DFT results

At the DFT (r2SCAN) level, fcc Cu Σ5 (210)[001] symmetric tilt GB with O on an interstitial site (one O atom per 0.14 nm² of boundary, pulled along its normal at 0 K with the lateral lattice held, 30-site bicrystal 3.6 Å across at its narrowest with boundaries 12 Å apart, strain counted from the clean bicrystal's length, tension positive) (remark: a rearranged structure's, as it has already given way in part) shows a normal stress at 21% elongation of 9.6 GPa, a normal stress at 24% elongation of 11.9 GPa, a normal stress at 27% elongation of 13.8 GPa and a normal stress at 30% elongation of 15.4 GPa.